{"compound": "aqueous [TiO(C5H7O2)2(H2O)]", "system": "distorted octahedral, singlet, ligand bound by 4 carbonyl O; ligand, in any protonation state: acetylacetonate", "method": "B3LYP-D4/C-PCM with no outer waters", "highest harmonic vibrational frequency [cm⁻¹]": 3849}
{"compound": "clean monoclinic ZrO2(001) surface", "system": "etch step *Zr + *OH + HBr(g) → *Zr-Br + H2O(g) (HBr turning OH into H2O; once the site has reacted with 1 HBr), simulation cell of 1.07 nm²", "method": "r2SCAN+rVV10", "remark": "the surface is metastable, as it has a lower form", "slab valence band maximum (VBM) including surface states, relative to vacuum, before reaction [eV]": -7.57, "position of the slab's lowest empty level prior to reaction, with the vacuum level set to zero [eV]": -3.65}
{"compound": "amorphous In-Ga mixed oxide with a molar In-to-Ga ratio of 1:1", "system": "Ga atom (bonded to 4 O at 1.82 to 1.91 Å) (the highest in coupling of 3 such), pristine, quenched model 6", "method": "r2SCAN with semicore states", "remark": "such values missed their lab check; a learned potential made the glass", "quadrupole interaction constant C_Q of the ⁷¹Ga nucleus [MHz]": 18.0}
{"compound": "bare W(110)", "system": "Cl atom (in Cl3W; bonded to W, and to 2 W of the surface) of the adsorbed product of the step WCl4* → WCl3* + Cl* (earlier: WCl5 dissociates at its bond to Cl), coverage 0.88 per nm²", "method": "r2SCAN+rVV10", "remark": "the product may have lower forms", "Cl-W bond distance [angstrom]": 2.55, "minimum Cl–W bond distance to the substrate [angstrom]": 2.56, "d_max(Cl–W) to the surface [angstrom]": 2.65, "height relative to the topmost heavy atom of the surface before adsorption [angstrom]": 2.2}
{"compound": "gaseous ZnEt2(NH3)", "system": "name: amminediethylzinc", "method": "binary-encounter-Bethe (BEB) theory on G0W0 levels//ωB97X-D3(BJ)", "remark": "not checked against measurements", "total electron ionization cross section at 70 eV [Å²]": 19.2, "total electron ionization cross section at 100 eV [Å²]": 18.8, "total electron ionization cross section at 200 eV [Å²]": 15.4, "total electron ionization cross section at 500 eV [Å²]": 9.46, "total electron ionization cross section at 1000 eV [Å²]": 5.89}
{"compound": "wurtzite gallium nitride", "system": "F-Mg pair (F_i–Mg_Ga), charge 0, atom: N with 1 F at 1.51 Å and 3 Ga at 1.96 to 2.01 Å, 1.5 Å from the defect", "method": "r2SCAN ΔSCF", "remark": "such values missed their lab check", "initial-state component of the nitrogen 1s XPS chemical shift, referenced to the defect-free host [eV]": 2.27}
{"compound": "a-InGaZnO4 terminated by OH at an areal density of 6.9 nm⁻²", "system": "band of the antisymmetric Si-Cl stretch of Cl bonded to Si (2 modes per cell) at the reacting site after the step O-H* + O-Si(SiCl3)Cl2* → (O)2Si(SiCl3)Cl* + HCl (earlier: Si2Cl6 binds at O-H and loses Cl as HCl; SiCl3 = trichlorosilyl), in-plane cell area of 1.2 nm²", "method": "DFT (PBEsol)", "remark": "not checked against measurements; one small patch, and a learned potential made the glass; another conformer than in r2SCAN+rVV10; a dipole slope is far from the other methods'; the product may have lower forms", "IR intensity per cell with the field normal to the surface [km/mol]": 7.5}
{"compound": "O vacancy with 2 N in place of 2 O beside it near the interface of Al2O3 on Si(001)", "system": "a-Al2O3 region, 0.2 Å from interface 1 (top face of Si(001) facing Al2O3)", "method": "HISS", "remark": "one site in one model; includes a wider rearrangement of the stack; its rebonding leaves an atom further out short of a bond; the same calculation in HSE06 missed its lab check", "thermodynamic charge-state transition energy (+1/-2) from the top of the silicon valence band [eV]": 0.52}
{"compound": "Re cluster of 3 atoms on the hydroxylated α-Al2O3(0001) surface, with 15.3 bridging OH per nm²", "system": "minimum-energy surface-parallel geometry", "method": "r2SCAN+rVV10", "remark": "may include a change of the surface itself; the flat form isn't level", "shortest Re-Re distance in the cluster [angstrom]": 2.19, "shortest distance to a surface O atom [angstrom]": 2.25, "Bader net charge on the supported cluster (positive = electron-deficient) [e]": 0.09, "net Hirshfeld spin moment of the cluster [μ_B]": 2.9, "energy to detach the cluster from the support with its shape held frozen (positive if bound) [eV]": 1.99}
{"compound": "HfSi thermal ALD on HfSi(210), Si-terminated (axes b < c < a), dosing HfF4, then SiHCl3, then H2", "system": "doses: 10 Pa for 2 s then 100 Pa for 10 s then 100 Pa for 10 s, with 5 s purges", "method": "a mean-field microkinetic model on r2SCAN+rVV10//rev-vdW-DF2 (worse than guessing on published processes)", "remark": "this model missed its lab check; some by-products' volatility is assumed; no growth of HfSi; that may be false, as this functional puts deposition too far uphill; not yet steady", "net GPC (Hf, 200 °C) [atoms/nm²]": 0.00, "net GPC (Si, 200 °C) [atoms/nm²]": 0.00}
{"compound": "the reaction SiH3CH3* → SiH2CH3* + H* on Si-terminated tetragonal MoSi2(112) precovered with 8.1 Cl per nm²", "system": "1.24 nm² cell", "method": "harmonic transition-state theory on RPBE//rev-vdW-DF2", "remark": "the layer has a lower arrangement that the search missed; the surface itself rearranges; the layer rearranges into a higher form than its reference, and a lower one may exist; may include a further rebuilding of the surface", "log10 of the reactive uptake coefficient at 300 °C, excluding site blocking by the layer": -27.0}
{"compound": "reaction (CH3)2NNH2* → N(CH3)2* + NH2* on Mo(110) precovered with 4.5 N(CH3)2 per nm²", "system": "in-plane cell area 1.12 nm²", "method": "harmonic transition-state theory on r2SCAN+rVV10//rev-vdW-DF2", "remark": "the same calculation in rev-vdW-DF2 missed its lab check on clean surfaces' barriers; the layer rearranges into a higher form than its reference, and a lower one may exist; only an estimate, as no saddle converged; may be too fast, as any rise to the separated fragments isn't counted", "log10 of the forward rate constant in s⁻¹ at 200 °C": 7.5, "log10 of the forward rate constant in s⁻¹ at 300 °C": 8.7, "log10 of the forward rate constant in s⁻¹ at 400 °C": 9.5}
{"compound": "trimolybdenum silicide", "space_group": "Pm-3n", "system": "Cr3Si-type, (001)[010] shear, other stress components relaxed", "method": "DFT (r2SCAN)", "remark": "past the first instability in r2SCAN", "volumetric strain at a shear strain of 31.5% [%]": 4.0, "volumetric strain at a shear strain of 35% [%]": 5.0, "volumetric strain at a shear strain of 38.5% [%]": 6.1, "volumetric strain at a shear strain of 42% [%]": 7.5}
{"compound": "pristine p(2×2)-reconstructed Ge(100) with buckled dimers", "system": "surface Ge atom (bonded to 3 Ge, and to Cl of the adsorbate; 0.7 Å below the adsorbate-free surface's top heavy atom) beside intact adsorbed Si2Cl6, 0.78 nm⁻² coverage", "method": "r2SCAN ΔSCF on r2SCAN+rVV10 geometries", "remark": "its lab check passed, but had no case like this; a 3p hole stands in for the 3d one; at best metastable, as a reacted form is lower", "Ge 3d5/2 BE (vs. E_vac of the adsorbate-free surface, one-point calibration to experiment) [eV]": 34.36, "Ge 3d5/2 core-level shift with respect to the substrate line [eV]": 0.56, "initial-state Ge 3d5/2 chemical shift referenced to the substrate signal [eV]": 0.52, "Ge 3d5/2 XPS shift due to final-state effects, measured from the substrate's own peak [eV]": 0.04}
{"compound": "polar orthorhombic ZrO2 with Ce substituting for 6.25% of the cations", "system": "ε = +1% (biaxial), (111) film, Zr30Ce2O64 SQS supercell, uniform P reversal, oxygen moving across the cation planes via a Pbcm structure", "method": "DFT (PBEsol)", "remark": "the same calculation in r2SCAN+rVV10 missed its lab check; real films switch at far lower fields", "theoretical intrinsic coercivity from the steepest slope of the polarization-reversal path, forward [MV/cm]": 14.4, "intrinsic coercive field from the maximum slope of the switching path, backward [MV/cm]": 14.5}
{"compound": "clean Ru(0001)", "system": "intact adsorbed AlMeCl2, 0.99 nm⁻² coverage", "method": "r2SCAN on r2SCAN+rVV10 geometries", "remark": "at best metastable, as a reacted form is lower", "work function (WF) of the surface with the adsorbed species [eV]": 5.01}
{"compound": "copper dialuminide", "space_group": "I4/mcm", "system": "random distribution of Nb on the Al sublattice, c = 2.9/100 per lattice site, or 4% relative to Al sites only, static ions, directional average", "method": "PBEsol + Kubo-Greenwood", "remark": "many defects may have changed form on relaxing", "residual (zero-temperature) resistivity [μΩ-cm]": 43.2, "residual electrical resistivity normalized by defect concentration [μΩ cm per % of sites]": 15}
{"compound": "OCHCH2CO(ads) → CHCH2CO(ads) + O(ads) on the Ir(100) surface", "method": "harmonic transition-state theory on RPBE//rev-vdW-DF2", "log10 of the forward rate constant in s⁻¹ at 200 °C": 5.5, "log10 of the forward rate constant in s⁻¹ at 300 °C": 6.8, "log10 of the forward rate constant in s⁻¹ at 400 °C": 7.7, "300 °C reverse rate constant per site at unit coverages, log10(k/s⁻¹)": 3.6}
{"compound": "hydroxylated anatase TiO2(001), with 4.7 terminal OH per nm²", "system": "band of the bend of OH bonded to Ti (mixed with the torsion of OH bonded to Ti; the 3rd highest in wavenumber of 4 such; 2 modes per cell), 1.3 nm² cell", "method": "DFT (PBEsol)", "remark": "such values missed their lab check in r2SCAN+rVV10; the real surface's full reconstruction is left out", "intensity-weighted band center in the harmonic approximation [cm⁻¹]": 816}
{"compound": "amorphous In-Ga mixed oxide with a molar In-to-Ga ratio of 3:1", "system": "O atom (bonded to 2 In and 1 Ga; 3.37 Å from the defect) at interstitial H (charge -1; as H on metal; nearest metals In at 1.8 Å, In at 2.0 Å, Ga at 2.9 Å, In at 3.1 Å and In at 3.3 Å)", "method": "LAK on r2SCAN geometries", "remark": "such values missed their lab check; a learned potential made the glass; usually not the lowest form at this charge", "¹⁷O QCC (C_Q) [MHz]": 5.38}
{"compound": "SiH4* → SiH3* + H* on the Si-terminated CoSi2(111) surface with 3.4 acac/nm² preadsorbed", "system": "1.49 nm² cell, acac: acetylacetonate", "method": "rev-vdW-DF2", "remark": "this method missed its lab check on clean surfaces' barriers; the layer has a lower arrangement that the search missed; the surface itself rearranges; counts from the reactant's rearranged layer; the top may be too high, as its layer is in a higher form than the reactant's", "ETS relative to the gas-phase reactant [eV]": 1.28}
{"compound": "vanadium on Mo's site beside O on Se's site in free-standing monolayer 2H-MoSe2", "method": "r2SCAN+rVV10", "remark": "a lower bound, as the guest's own compounds aren't counted; not checked against measurements", "charge-neutral defect formation energy for molybdenum-rich growth, with vanadium from the body-centered cubic metal and oxygen from O2 gas [eV]": -2.64, "charge-neutral defect formation energy for selenium-rich growth, with vanadium from the body-centered cubic metal and oxygen from O2 gas [eV]": -3.66}
{"compound": "(111)-oriented silicon with hydrogen surface termination outside the reaction site", "system": "band of the rock of SiH3 bonded to Si (2 modes per cell) at the reacting site after the step SiH4(g) → SiH3* + H* (at two neighbouring top atoms (bare Si and bare Si)), in-plane cell area of 1.2 nm²", "method": "r2SCAN+rVV10", "remark": "not checked against measurements; the product may have lower forms", "IR intensity per cell with the field normal to the surface [km/mol]": 0.0}
{"compound": "amorphous Ga-Zn mixed oxide with a molar Ga-to-Zn ratio of 1:5", "system": "Zn atom (bonded to 4 O; 3.87 Å from the defect) at an O vacancy (charge 0; the missing O was bonded to 1 Ga and 3 Zn; nearest metals Zn at 1.4 Å, Zn at 1.8 Å, Zn at 1.9 Å, Ga at 3.0 Å and Zn at 3.4 Å)", "method": "DFT (r2SCAN)", "remark": "such values missed their lab check; a learned potential made the glass; includes a lasting rearrangement of the glass", "nuclear quadrupole coupling constant C_Q of ⁶⁷Zn [MHz]": -18.7, "quadrupolar asymmetry": 0.75}
{"compound": "amorphous In-Ga-Zn oxide (In:Ga:Zn = 3:2:1)", "system": "In atom (bonded to 5 O; 3.76 Å from the defect) at an O vacancy (charge +2; the missing O was bonded to 3 In and 1 Ga; nearest metals In at 2.3 Å, In at 2.4 Å, Ga at 2.4 Å, In at 2.5 Å and Ga at 3.7 Å)", "method": "HSE06 on r2SCAN geometries", "remark": "such values missed their lab check, which had only other elements; a learned potential made the glass", "indium-115 quadrupolar coupling C_Q [MHz]": 242}
{"compound": "individual Pd adatom at the Rh(111) B-step with triangular microfacets", "method": "r2SCAN+rVV10", "remark": "the slab's magnetism may be an artefact", "E(step foot) − E(terrace) [eV]": -0.789}
{"compound": "a shorted capacitor of wurtzite Al0.67Sc0.33N (0001) on Al(111) and under Ru(0001)", "system": "8 cation planes thick, ordered alloy with zigzag chains of the rarer cation, fcc Al and hcp Ru strained to fit the film, abrupt single-domain model, polarized toward the top interface", "method": "r2SCAN+rVV10", "remark": "not checked against measurements; an electrode reconstructed", "out-of-plane zero-field polarization of the structure at the film center, relative to the layered hexagonal phase [μC cm⁻²]": 111.1, "displacement field D in the middle of the film [μC cm⁻²]": 113.3, "mid-film ε⊥ (vs. bulk clamped to the film's in-plane lattice) [%]": 0.5}
{"compound": "water-induced Si–Cl bond scission in the Si(SiH3)3–Cl cluster model of post-halogen-etch Si in aqueous media", "system": "microsolvated with 1 extra H2O, in neat H2O, adduct-free direct route", "method": "B3LYP-D4/C-PCM", "remark": "this method missed its lab check; rough, as its top isn't a saddle; a lower path may exist", "G(top) − G(bottom) at 25 °C for the two points that set the ωB97M-V barrier [kJ/mol]": 84.5}
{"compound": "AlIr", "space_group": "Pm-3m", "system": "Mn diffusing by the vacancy mechanism, substitutional on the Ir site, paired with V_Ir", "method": "PBEsol on r2SCAN geometries", "remark": "not checked against measurements; may not be converged with the cell's size", "vacancy–solute binding energy, positive for attraction [eV]": -0.21}
{"compound": "1.4×10²¹ cm⁻³ Zn-doped GaAlAs2 (P-4m2 host, Al-site dopant fraction 12.5%)", "system": "ordered-alloy model without spin-orbit coupling, periodic arrangement of neutral dopant atoms, undoped bulk r2SCAN cell dimensions", "method": "HSE06 on r2SCAN geometries", "remark": "this method missed its lab check", "calculated band gap change of the undoped host at the same hole concentration in a jellium background [eV]": -0.009, "optical bandgap increase of the undoped host with as many holes in a homogeneous neutralizing background [eV]": 0.376, "m*h,opt of the undoped host at matched carrier density with jellium compensation [mₑ]": 0.494, "unscreened free-carrier plasma energy of the dopant-free host under p-type jellium doping to the same carrier concentration [eV]": 1.95}
{"compound": "gas-phase dissociative ionization e⁻ + Nb(O)H(OiPr)2 → NbO(OiPr)2 + H⁺ + 2 e⁻", "method": "PBE0-D3(BJ)//ωB97X-D3(BJ)", "remark": "not checked against measurements", "0 K thermochemical limit for the reaction [eV]": 16.68}
{"compound": "antiferrodistortive STO", "system": "Pt incorporated on the Ti sublattice, total magnetic moment 1 μB for q = +1 and 0 μB for q = 0", "method": "DFT (r2SCAN)", "remark": "depends on the cell's size; may include a distortion of the host itself; from an extrapolated curve; such values missed their lab check", "Franck–Condon shift dFC in charge state +1, from the geometry of charge state 0 [eV]": 0.64, "Huang-Rhys parameter for charge state +1, from the relaxed geometry of charge state 0": 12}